DFT results

According to r²SCAN+rVV10, Cl5 Cs1 K2 Sr1 (space group Immm, #71) has a distance to the next valence band of 0.00 eV.

According to r²SCAN+rVV10, Cs1 P1 Pb1 S4 (space group Pnma, #62) has a distance to the next valence band of 0.00 eV.